First-principles data

Q: What does SevenNet-l3i5 (machine-learned potential) give for rhombohedral LaY2Al9 in R-3m, #166?
A: The elastic constant C44 is 20.48 GPa, the Poisson's ratio (Hill) is 0.370, the longitudinal wave velocity of the polycrystalline aggregate is 5.084 km s⁻¹, the polycrystalline transverse sound velocity is 2.309 km s⁻¹ and the Debye characteristic temperature from elastic data is 284.1 K.

Q: What does DFT-PBEsol give for tetragonal La2RhPd in P4/mmm, #123?
A: The bulk elastic modulus is 86 GPa.